At the HSEsol level, Sr substituting for K in KPtF6 [R-3m] (25% Sr) (remark: doubtful: the run may have ended in a false, metastable or unconverged electronic or spin state) shows a density of states within about 0.4 eV of the Fermi level of 0.639 states/eV per atom.